We ran PET-MAD-S 1.6 (machine-learned potential) on ScInAlN$_3$ (P3m1) and found that its elastic modulus C$_{44}$ is 123.1 GPa, its Poisson's ratio (Voigt–Reuss–Hill average) is 0.244, its v$_L$ (polycrystal) is 8.178 km/s, its transverse wave speed c$_T$ in a polycrystalline solid is 4.759 km/s and its Debye temperature (elastic) is 713.5 K.

When CuAlHf$_2$O$_6$ (R3) is calculated with MACE-MPA-0 (machine-learned potential), the elastic modulus C$_{44}$ is 59.35 GPa, the max. Γ phonon freq. (computed cell) is 668.4 cm-1, the Poisson's ratio (Voigt–Reuss–Hill average) is 0.322, the v$_L$ (polycrystal) is 5.677 km/s, the transverse wave speed c$_T$ in a polycrystalline solid is 2.909 km/s and the Debye temperature (elastic) is 432.5 K.

We ran PET-OMAD-S (machine-learned potential) on ScVNO (R3m) and found that its elastic modulus C$_{44}$ is 146.7 GPa, its Poisson's ratio (Voigt–Reuss–Hill average) is 0.251, its v$_L$ (polycrystal) is 8.375 km/s, its transverse wave speed c$_T$ in a polycrystalline solid is 4.830 km/s and its Debye temperature (elastic) is 749.1 K.

When CoVP$_2$ (P6$_3$/mmc) is calculated with MACE-MPA-0 (machine-learned potential), the elastic modulus C$_{44}$ is 164.2 GPa.

We ran MACE-MPA-0 (machine-learned potential) on ZrSnGeSiO$_8$ (I$\bar{4}$) and found that its elastic modulus C$_{44}$ is 35.39 GPa, its max. Γ phonon freq. (computed cell) is 815.8 cm-1 and its alloy formation enthalpy from the I$\bar{4}$ parent compounds Zr$_2$GeSiO$_8$ and Sn$_2$GeSiO$_8$ is 7.517 meV atom⁻¹.

When Hf2Nb3WN6 (P3m1) is calculated with PET-MAD-S 1.6 (machine-learned potential), the elastic modulus C$_{44}$ is 161.4 GPa.

When RuNiAl$_2$ (P4/mmm) is calculated with SevenNet-0 (machine-learned potential), the elastic modulus C$_{44}$ is 59.19 GPa.

When K$_5$Sr$_2$Sb$_3$ (I4/mmm) is calculated with PET-MAD-S 1.6 (machine-learned potential), the elastic modulus C$_{44}$ is 11.23 GPa.

When Co$_3$Ag (I4/mmm) is calculated with MACE-MPA-0 (machine-learned potential), the elastic modulus C$_{44}$ is 78.29 GPa and the Poisson's ratio (Voigt–Reuss–Hill average) is 0.349.

When InGa$_3$C$_3$ (P$\bar{6}$m2) is calculated with PET-OMat-S (machine-learned potential), the elastic modulus C$_{44}$ is 26.11 GPa.

When ordered Mg$_{0.5}$Zn$_{0.5}$GeO$_3$ (R3) is calculated with MACE-MPA-0 (machine-learned potential), the elastic modulus C$_{44}$ is 48.69 GPa, the Poisson's ratio (Voigt–Reuss–Hill average) is 0.302, the v$_L$ (polycrystal) is 6.895 km/s, the transverse wave speed c$_T$ in a polycrystalline solid is 3.675 km/s and the Debye temperature (elastic) is 563.5 K.

When ZnAlGaSe$_4$ (I$\bar{4}$) is calculated with MACE-MPA-0 (machine-learned potential), the elastic modulus C$_{44}$ is 33.76 GPa, the max. Γ phonon freq. (computed cell) is 336.6 cm-1, the alloy formation enthalpy from the I$\bar{4}$ parent compounds ZnAl$_2$Se$_4$ and ZnGa$_2$Se$_4$ is 1.554 meV atom⁻¹, the Poisson's ratio (Voigt–Reuss–Hill average) is 0.257, the v$_L$ (polycrystal) is 4.044 km/s and the transverse wave speed c$_T$ in a polycrystalline solid is 2.311 km/s.